We ran DFT (r2SCAN) on rhombohedral KSr2AtO6 (R-3) and found that its electron mass (in the ab plane) is 0.93 m_e and its electron mass (along c) is 0.74 m_e. We ran r2SCAN+rVV10 on triclinic C12H12N2O2S2 (P-1) and found that its electron mass (at 20° from b) is 19 m_e and its electron mass (at 9° from [1−1−1]) is 25 m_e.